| Crystal | Space group | System | Theory | Remark | Energy relative to the P63/mmc structure [meV/atom] |
|---|---|---|---|---|---|
| tetragonal MgCN2 | I-42d, no. 122 | - | SCAN | doubtful: it includes the strain energy of another functional's geometry | 96.03 |
| rhombohedral V2AlC | R-3m, no. 166 | - | RPA@r2SCAN | - | 86.71 |
| tetragonal AgAlO2 | I-42d, no. 122 | - | PET-MAD-S 1.6 (machine-learned potential) | - | 79.55 |
| rhombohedral SnCu | R-3m, no. 166 | - | PET-OMat-S (machine-learned potential) | - | 146.8 |
| hexagonal BN | P63/mmc, no. 194 | starting from the NiAs-type structure | GFN1-xTB (tight binding) | - | 1863 |
| zinc blende MgO | - | - | DFT-LDA | - | 97.85 |
| orthorhombic LaAl3 | Pmmn, no. 59 | - | PET-OMat-S (machine-learned potential) | - | 37.68 |
| trigonal Hf2N2Se | P-3m1, no. 164 | - | r2SCAN meta-GGA | - | 14.13 |
| WRu3 | Pm-3m | - | MACE-MPA-0 (machine-learned potential) | - | 51.44 |
| tetragonal LaTeF | P4/nmm, no. 129 | - | vdW-DF3-opt1 | doubtful: it includes the strain energy of another functional's geometry | 26.79 |
| VIr3 | Pmmn | - | BLYP | doubtful: it includes the strain energy of another functional's geometry | 48.62 |
| AuSn | P21/m | - | r2SCAN-L | doubtful: it includes the strain energy of another functional's geometry | 12.05 |